PBEsol predicts that Nb16CrAl7C8 [P-6m2] has a bulk modulus of 179 GPa.
r2SCAN+U predicts that Li8Mn3Sn4O15 [Cm] has a bulk modulus of 96 GPa.